Simulation summary

## Cl3 Hg8 I1 N4 in P3̄m1
r2SCAN meta-GGA results
remark: doubtful: the cell and its end members may not have kept one structure
mixing enthalpy with respect to P63/mmc Hg₂NCl and P63/mmc Hg₂NI: 4.498 meV per atom

## Hg8N4I3Cl in P-3m1
PET-OMat-S (machine-learned potential) results
remark: doubtful: the cell and its end members may not have kept one structure
mixing enthalpy with respect to P63/mmc Hg₂NCl and P63/mmc Hg₂NI: 1.326 meV per atom